At the r²SCAN+rVV10 level, Ba₂S₄Si (Ama2) shows an effective mass of holes in the c direction of 1.5 m₀, a hole effective mass along the b axis of 1.8 m₀ and an a-axis hole mass m_h,a of 2.2 m₀.
According to r2SCAN, Ho₂O₁₁Te₄ (C2/c) has a m_h* (5° from c) of 1.1 m₀, a hole effective mass along the b axis of 5.4 m₀ and a hole eff. mass (5° from bc-plane normal) of 6.4 m₀.